With r2SCAN meta-GGA, we obtain for SrHf(BO₃)₂ [R-3] an effective mass of electrons in the (001) plane of 1.3 m₀ and an electron effective mass along the c axis of 2.5 m₀.
With r²SCAN+rVV10, we obtain for Zr₂I₃Br₃ [P-62m] an effective mass of electrons in the (001) plane of 1.1 m₀ and an electron effective mass along the c axis of 3.3 m₀.
Calculations on CaFeSnF₆ [P4₂nm] with r²SCAN+U yield an effective mass of electrons in the (001) plane of 1.2 m₀ and an electron effective mass along the c axis of 2.6 m₀.
With r2SCAN meta-GGA, we obtain for Sr₂AcBiO₆ [P2₁/c] a me*[010] of 0.63 m₀, a conduction-band effective mass at 15° from the c axis of 0.64 m₀ and a me* (15° from a*) of 0.72 m₀.
With r²SCAN+rVV10, we obtain for C5H6N2OS [P21/c] a conduction-band effective mass at 7° from the c axis of 1.9 m₀, a me*[010] of 4.5 m₀ and a me* (7° from a*) of 10 m₀.
Calculations on (NH4)2HAsO4 [P21/c] with r²SCAN+rVV10 yield a me* (4° from a*) of 0.52 m₀ and a conduction-band effective mass normal to that direction of 0.51 m₀.
With r2SCAN meta-GGA, we obtain for BaV2O6 [P-31m] an effective mass of electrons in the (001) plane of 1.1 m₀.
Calculations on Na2CeSbS4 [P2/m] with r2SCAN meta-GGA yield a me*[010] of 0.23 m₀, an electron effective mass along the c axis of 0.70 m₀ and an electron effective mass m* parallel to the reciprocal axis a* of 1.5 m₀.
With r2SCAN meta-GGA, we obtain for AgCuF₄ [I4/mcm] an effective mass of electrons in the (001) plane of 3.3 m₀ and an electron effective mass along the c axis of 1.0 m₀.
With r2SCAN meta-GGA, we obtain for BaTaF7 [P21/c] an electron effective mass along a of 15 m₀.
Calculations on NdTmS3 [P21/m] with r2SCAN meta-GGA yield a me*[010] of 0.33 m₀, an effective electron mass at 15° to the a direction of 0.54 m₀ and an electron effective mass in a direction tilted 15 degrees from the perpendicular to the ab plane of 0.58 m₀.
Calculations on C18H32Cl2N12O4Zn [P-1] with r²SCAN+rVV10 yield a me* (11° from a*) of 1.4 m₀, an electron effective mass at 10° from the b axis of 2.0 m₀ and an electron effective mass in a direction tilted 2 degrees from the perpendicular to the ab plane of 14 m₀.